DFT results

We ran HISS on NiSi₂ (nickel disilicide) in Fm3̄m (remark: without LO-TO splitting) and found that its highest phonon wavenumber at q = 0 (without LO–TO splitting) is 347 1/cm.
When Cs₂ZrCl₆ (caesium zirconium chloride) in P3̄m1 ([11̄00] axis strained uniaxially by +1%) is calculated with r2SCAN meta-GGA (remark: without LO-TO splitting), the highest phonon wavenumber at q = 0 (without LO–TO splitting) is 320 1/cm.